[ωB97M-V/SMD//B3LYP-D4] aqueous SiH2(GeH3)-GeH3 + HF reaction (Si–Ge cleavage, SiGe cluster model), 1 further explicit water, etchant at 1 mol/L, associative path (remark: this method missed its lab check; ωB97M-V's barriers for Ge and SiGe are far above those from measured etch rates): Gibbs energy barrier at 25 °C (largest rise from the reactants or any minimum reached first) = 133.9 kJ/mol, log10 of the Eyring rate per bond in s⁻¹ (25 °C, 1 mol/L of etchant) = -10.7, log10 of the second-order Eyring rate constant per bond in L mol⁻¹ s⁻¹ (25 °C, dilute limit) = -10.7
[ωB97M-V/C-PCM//B3LYP-D4] the aqueous cleavage of the Ge-Ge bond of GeH(OH)2-GeH3 (a cluster model of germanium) by HF with H3O⁺, 3 further explicit waters, etchant at 1 mol/L, its parts already together, associative path (remark: this method missed its lab check; ωB97M-V's barriers for Ge and SiGe are far above those from measured etch rates): Gibbs energy barrier at 25 °C (largest rise from the reactants or any minimum reached first, even off the path) = 181.1 kJ/mol, log10 of the Eyring rate per bond in s⁻¹ (25 °C, 1 mol/L of preassociated etchant) = -18.9
[PBE0-D3(BJ)/SMD//B3LYP-D4] aqueous oxidation of the Si-Si bond of SiH-Si under the dimer of a nine-atom cage cut from Si(100) and capped with H (a cluster model of silicon) by peracetic acid, 3 further explicit waters, etchant at 1 mol/L, multistep oxidation (remark: this method missed its lab check): Gibbs energy barrier at 25 °C (largest rise from the reactants or any minimum reached first) = 95.4 kJ/mol, log10 of the Eyring rate per bond in s⁻¹ (25 °C, 1 mol/L of etchant) = -3.9
[PBE0-D3(BJ)/SMD//B3LYP-D4] aqueous cleavage of the Si-O bond of Si(OSi(OH)3)2(OH)-OSi(OH)3 (a cluster model of SiO2) by H3PO4, 3 further explicit waters, etchant at 1 mol/L, associative path (remark: this method missed its lab check): Gibbs energy barrier at 25 °C (largest rise from the reactants or any minimum reached first) = 75.6 kJ/mol, log10 of the Eyring rate per bond in s⁻¹ (25 °C, 1 mol/L of etchant) = -0.4
[ωB97M-V/SMD//B3LYP-D4] oxidation by HO2⁻(aq) of the Si-C bond of the Si(OSiH3)2(OH)-CH3 cluster, a model of low-k organosilicate, 3 further explicit waters, etchant at 1 mol/L, multistep oxidation (remark: this method missed its lab check; probably too high, as this functional overestimates saddles with a long O-O bond): Gibbs energy barrier at 25 °C (largest rise from the reactants or any minimum reached first) = 131.2 kJ/mol, log10 of the Eyring rate per bond in s⁻¹ (25 °C, 1 mol/L of etchant) = -10.2, log10 of the second-order Eyring rate constant per bond in L mol⁻¹ s⁻¹ (25 °C, dilute limit) = -9.0
[PBE0-D3(BJ)/SMD//B3LYP-D4] aqueous InCl2(H2O)-NHIn(OH)2(H2O) + H3PO4 reaction (In–N cleavage, InN cluster model), 3 further explicit waters, etchant at 1 mol/L, a path on which the metal first binds the new group (remark: this method missed its lab check; the metal has fewer neighbors than in many solids, so may react far more easily than its film; the metal may hold too few waters; ωB97M-V's barriers on metals are below measured ones; forms with a further bridge, which can be much lower, were left out): Gibbs energy barrier at 25 °C (largest rise from the reactants or any minimum reached first) = 68.2 kJ/mol, log10 of the Eyring rate per bond in s⁻¹ (25 °C, 1 mol/L of etchant) = 0.8
[PBE0-D3(BJ)/SMD//B3LYP-D4] HO2⁻ attack on the Ti-N bond of TiF3-NH2 in water, with the O-O bond of HO2⁻ kept intact (cluster model of an oxidised Ti nitride surface), 3 further explicit waters, etchant at 1 mol/L, an alternative to the lowest path found, a path on which the metal first binds the new group (remark: this method missed its lab check; the metal has fewer neighbors than in many solids, so may react far more easily than its film; the metal may hold too few waters; ωB97M-V's barriers on metals are below measured ones): Gibbs energy barrier at 25 °C (largest rise from the reactants or any minimum reached first) = 37.4 kJ/mol
[ωB97M-V/SMD//B3LYP-D4] aqueous-phase reaction of OH⁻ with Si(SiH3)F2-SiH3 (Si cluster model) that breaks the Si-Si bond, 4 further explicit waters, etchant at 1 mol/L, associative path (remark: this method missed its lab check): Gibbs energy barrier at 25 °C (largest rise from the reactants or any minimum reached first) = 42.3 kJ/mol, log10 of the Eyring rate per bond in s⁻¹ (25 °C, 1 mol/L of etchant) = 5.4
[ωB97M-V/SMD//B3LYP-D4] oxidative attack of aqueous H2O2, together with HCl, on the Ge–Si bond of the SiGe model cluster GeH(SiH3)(OH)-SiH3, 3 further explicit waters, etchant at 1 mol/L, its parts already together, multistep oxidation (remark: this method missed its lab check; ωB97M-V's barriers for Ge and SiGe are far above those from measured etch rates): Gibbs energy barrier at 25 °C (largest rise from the reactants or any minimum reached first) = 88.6 kJ/mol, log10 of the Eyring rate per bond in s⁻¹ (25 °C, 1 mol/L of preassociated etchant) = -2.7
[LC-ωPBE-D3(BJ)/SMD//B3LYP-D4] aqueous Si(OSiH3)(OH)2-OSiH3 + H3PO4 reaction (Si–O cleavage, SiO2 cluster model), no further explicit waters, etchant at 1 mol/L, associative path (remark: this method missed its lab check): Gibbs energy barrier at 25 °C (largest rise from the reactants or any minimum reached first) = 74.2 kJ/mol, log10 of the Eyring rate per bond in s⁻¹ (25 °C, 1 mol/L of etchant) = -0.2
[DLPNO-CCSD(T)/CBS//B3LYP-D4 plus ωB97M-V/SMD solvation] aqueous Si(OH)3-OSi(OH)3 + HF reaction (Si–O cleavage, SiO2 cluster model), 1 further explicit water, etchant at 1 mol/L, an alternative to the lowest path found, associative path (remark: this method missed its lab check): Gibbs energy barrier at 25 °C (largest rise from the reactants or any minimum reached first) = 82.1 kJ/mol
[r2SCAN-D4/SMD//B3LYP-D4] neutral Si–O bond hydrolysis in Si(OH)3–OSi(OH)3 (SiO2 cluster model) in water, 6 further explicit waters, in pure water, associative path (remark: this method missed its lab check): Gibbs energy barrier at 25 °C (largest rise from the reactants or any minimum reached first) = 73.9 kJ/mol, log10 of the Eyring rate per bond in s⁻¹ (25 °C, in pure water) = -0.1
[ωB97M-V/SMD//B3LYP-D4] H3PO4-driven aqueous cleavage of the Si-N bond in the Si-rich SiN_x model cluster Si(SiH3)3-NHSiH3, 3 further explicit waters, etchant at 1 mol/L, direct path with no adduct (remark: this method missed its lab check; rough, as its top isn't a saddle; ωB97M-V's Si-N barriers are far below those from measured etch rates): Gibbs energy barrier at 25 °C (largest rise from the reactants or any minimum reached first) = 56.5 kJ/mol, log10 of the Eyring rate per bond in s⁻¹ (25 °C, 1 mol/L of etchant) = 2.9, log10 of the second-order Eyring rate constant per bond in L mol⁻¹ s⁻¹ (25 °C, dilute limit) = 2.9
[ωB97M-V/SMD//B3LYP-D4] aqueous Si(OH)3-OSiH3 + H3PO4 + H3O⁺ reaction (Si–O cleavage, SiO2 cluster model), 3 further explicit waters, etchant at 1 mol/L, its parts already together, associative path (remark: this method missed its lab check; a lower path may exist): Gibbs energy barrier at 25 °C (largest rise from the reactants or any minimum reached first) = 75.4 kJ/mol, log10 of the Eyring rate per bond in s⁻¹ (25 °C, 1 mol/L of preassociated etchant) = -0.4
[PBE0-D3(BJ)/SMD//B3LYP-D4] the aqueous cleavage of the Si-Si bond of Si(OH)3-Si(GeH3)3 (a cluster model of SiGe) by water, 3 further explicit waters, in pure water, an alternative to the lowest path found, associative path (remark: this method missed its lab check): Gibbs energy barrier at 25 °C (largest rise from the reactants or any minimum reached first) = 81.1 kJ/mol
[PBE0-D3(BJ)/SMD//B3LYP-D4] Hf silicate Hf-O scission by HF2⁻ (Hf(OSiH3)2(OH)-OSiH3 cluster, aqueous phase), 3 further explicit waters, etchant at 1 mol/L, a path on which the metal first binds the new group (remark: this method missed its lab check; the metal has fewer neighbors than in many solids, so may react far more easily than its film; the metal may hold too few waters; ωB97M-V's barriers on metals are below measured ones; forms with a further bridge, which can be much lower, were left out): Gibbs energy barrier at 25 °C (largest rise from the reactants or any minimum reached first) = 58.2 kJ/mol, log10 of the Eyring rate per bond in s⁻¹ (25 °C, 1 mol/L of etchant) = 2.6
[ωB97M-V/SMD//B3LYP-D4] the aqueous cleavage of the Si-N bond of SiF3-NHSi(NH2)3 (a cluster model of silicon nitride) by OH⁻, 3 further explicit waters, etchant at 1 mol/L, associative path (remark: this method missed its lab check; ωB97M-V's Si-N barriers are far below those from measured etch rates): Gibbs energy barrier at 25 °C (largest rise from the reactants or any minimum reached first) = 63.6 kJ/mol, log10 of the Eyring rate per bond in s⁻¹ (25 °C, 1 mol/L of etchant) = 1.7
[PBE0-D3(BJ)/SMD//B3LYP-D4] splitting of the Si–N linkage of Si(OSiH3)(NH2)2-NHSiH3 (a molecular model of silicon oxynitride) by H3PO4 acting with the H3O⁺ cation in aqueous media, 3 further explicit waters, etchant at 1 mol/L, its parts already together, an alternative to the lowest path found, associative path (remark: this method missed its lab check; ωB97M-V's Si-N barriers are far below those from measured etch rates): Gibbs energy barrier at 25 °C (largest rise from the reactants or any minimum reached first) = 42.5 kJ/mol
[LC-ωPBE-D3(BJ)/SMD//B3LYP-D4] Si-H cleavage reaction between the NH2O⁻ anion and SiGe in aqueous media (cluster model: Si(GeH3)3-H), 3 further explicit waters, etchant at 1 mol/L, associative path (remark: this method missed its lab check): Gibbs energy barrier at 25 °C (largest rise from the reactants or any minimum reached first) = 77.4 kJ/mol, log10 of the Eyring rate per bond in s⁻¹ (25 °C, 1 mol/L of etchant) = -0.8
[r2SCAN-D4/SMD//B3LYP-D4] neutral Cd–S bond hydrolysis in Cd(OH)(H2O)2–SH (CdS cluster model) in water, 3 further explicit waters, in pure water, hydrolysis (remark: this method missed its lab check; the metal has fewer neighbors than in many solids, so may react far more easily than its film; the metal may hold too few waters; ωB97M-V's barriers on metals are below measured ones): Gibbs energy barrier at 25 °C (largest rise from the reactants or any minimum reached first) = 62.2 kJ/mol, log10 of the Eyring rate per bond in s⁻¹ (25 °C, in pure water) = 1.9
[LC-ωPBE-D3(BJ)/SMD//B3LYP-D4] aqueous oxidation of the Si-Sb bond of Si(OH)3-SbH2 (a cluster model of antimony-doped silicon) by peracetic acid, 3 further explicit waters, etchant at 1 mol/L, one-step oxidation (remark: this method missed its lab check): Gibbs energy barrier at 25 °C (largest rise from the reactants or any minimum reached first) = 77.7 kJ/mol, log10 of the Eyring rate per bond in s⁻¹ (25 °C, 1 mol/L of etchant) = -0.8
[ωB97M-V/SMD//B3LYP-D4] the aqueous cleavage of the Si-Si bond of SiH-Si at a corner of a ten-atom cage cut from silicon and capped with H, as on a (111) face (a cluster model of silicon) by HF with H3O⁺, 3 further explicit waters, etchant at 1 mol/L, its parts already together, direct path with no adduct (remark: this method missed its lab check): Gibbs energy barrier at 25 °C (largest rise from the reactants or any minimum reached first) = 153.7 kJ/mol, log10 of the Eyring rate per bond in s⁻¹ (25 °C, 1 mol/L of preassociated etchant) = -14.1
[LC-ωPBE-D3(BJ)/SMD//B3LYP-D4] aqueous Al(OH)F(H2O)-NHAl(OH)2(H2O) + H3PO4 reaction (Al–N cleavage, AlN cluster model), 3 further explicit waters, etchant at 1 mol/L, a path on which the metal first binds the new group (remark: this method missed its lab check; rough, as its top isn't a saddle; the metal has fewer neighbors than in many solids, so may react far more easily than its film; the metal may hold too few waters; ωB97M-V's barriers on metals are below measured ones; forms with a further bridge, which can be much lower, were left out): Gibbs energy barrier at 25 °C (largest rise from the reactants or any minimum reached first) = 68.3 kJ/mol, log10 of the Eyring rate per bond in s⁻¹ (25 °C, 1 mol/L of etchant) = 0.8
[PBE0-D3(BJ)/SMD//B3LYP-D4] the aqueous cleavage of the Si-O bond of Si(C2H5)(CH3)2-OSiH3 (a cluster model of a silylated oxide or low-k film) by HF, 3 further explicit waters, etchant at 1 mol/L, an alternative to the lowest path found, associative path (remark: this method missed its lab check): Gibbs energy barrier at 25 °C (largest rise from the reactants or any minimum reached first) = 116.2 kJ/mol
[ωB97M-V/C-PCM//B3LYP-D4] oxidation of the Si–H bond in the SiGe cluster model SiH(GeH3)2–H by ClO⁻ in water, 3 further explicit waters, etchant at 1 mol/L, multistep oxidation (remark: this method missed its lab check; only the oxidant's O transfer was searched, and its Cl transfer may be much faster): Gibbs energy barrier at 25 °C (largest rise from the reactants or any minimum reached first) = 90.4 kJ/mol, log10 of the Eyring rate per bond in s⁻¹ (25 °C, 1 mol/L of etchant) = -3.0
[LC-ωPBE-D3(BJ)/SMD//B3LYP-D4] aqueous cleavage of the Si-Si bond of Si(OH)3-SiH2CH3 (a cluster model of carbon-doped silicon) by F⁻, 3 further explicit waters, etchant at 1 mol/L, associative path (remark: this method missed its lab check): Gibbs energy barrier at 25 °C (largest rise from the reactants or any minimum reached first) = 99.3 kJ/mol, log10 of the Eyring rate per bond in s⁻¹ (25 °C, 1 mol/L of etchant) = -4.6
[PBE0-D3(BJ)/SMD//B3LYP-D4] cleavage of the Si–O bond in Si(CH3)(OH)2-OSiH3, a molecular model of low-k organosilicate glass, by aqueous H3PO4, 1 further explicit water, etchant at 1 mol/L, associative path (remark: this method missed its lab check): Gibbs energy barrier at 25 °C (largest rise from the reactants or any minimum reached first) = 90.6 kJ/mol, log10 of the Eyring rate per bond in s⁻¹ (25 °C, 1 mol/L of etchant) = -3.1
[LC-ωPBE-D3(BJ)/SMD//B3LYP-D4] aqueous oxidation of the Si-P bond of SiH2(OH)-PH2 (a cluster model of phosphorus-doped silicon) by ClO⁻, 3 further explicit waters, etchant at 1 mol/L, multistep oxidation (remark: this method missed its lab check; only the oxidant's O transfer was searched, and its Cl transfer may be much faster): Gibbs energy barrier at 25 °C (largest rise from the reactants or any minimum reached first) = 66.3 kJ/mol, log10 of the Eyring rate per bond in s⁻¹ (25 °C, 1 mol/L of etchant) = 1.2
[ωB97M-V/C-PCM//B3LYP-D4] wet-etch cleavage of the Ge–O bond of Ge(GeH3)2(OH)–OGeH3 (Ge native-oxide cluster model) by HF(aq), 3 further explicit waters, etchant at 1 mol/L, an alternative to the lowest path found, associative path (remark: this method missed its lab check): Gibbs energy barrier at 25 °C (largest rise from the reactants or any minimum reached first) = 68.1 kJ/mol
[ωB97M-V/SMD//B3LYP-D4] aqueous Sn(OH)3-OSn(OH)3 + H3PO4 reaction (Sn–O cleavage, SnO2 cluster model), 6 further explicit waters, etchant at 1 mol/L, a path on which the metal first binds the new group (remark: this method missed its lab check; the metal has fewer neighbors than in many solids, so may react far more easily than its film; the metal may hold too few waters; ωB97M-V's barriers on metals are below measured ones; forms with a further bridge, which can be much lower, were left out): Gibbs energy barrier at 25 °C (largest rise from the reactants or any minimum reached first) = 64.7 kJ/mol, log10 of the Eyring rate per bond in s⁻¹ (25 °C, 1 mol/L of etchant) = 1.5
[r2SCAN-D4/SMD//B3LYP-D4] Mo-O hydrolysis step in acidic wet etching of MoO3 (modeled by the MoO2(OH)-OMoO2OH cluster) with aqueous H3O⁺, no further explicit waters, etchant at 1 mol/L, hydrolysis (remark: this method missed its lab check; rough, as its top isn't a saddle; the metal has fewer neighbors than in many solids, so may react far more easily than its film; the metal may hold too few waters; with so few waters the barrier may be far off; ωB97M-V's barriers on metals are below measured ones; forms with a further bridge, which can be much lower, were left out): Gibbs energy barrier at 25 °C (largest rise from the reactants or any minimum reached first) = 48.7 kJ/mol, log10 of the Eyring rate per bond in s⁻¹ (25 °C, 1 mol/L of etchant) = 4.3